1. Bi2TiFeO6 (Amm2): GGA-PBE lattice parameter a 7.160 Å, cell parameter along the b axis 6.328 Å, c-axis lattice parameter 6.886 Å, density 6.575 g/cc, mean nearest-neighbour (NN) spacing 1.938 Å, smallest first-neighbour distance of titanium 1.808 Å
2. Ge1 O4 Sn1 (Cmmm), +1.5% [100] uniaxial strain: rigid-ion Morse (force field) energy relative to the unstrained structure 2.715 meV per atom, σ (uniaxial, tension positive) 5.396 GPa
3. Fe3 Na2 O6 Pd1 (R-3m): PBE+U max. atomic spin moment ms 3.730 μB
4. Cd2 Cl3 Cs2 I3 (P-4m2): GGA-PBEsol V/N 35.0 A^3/atom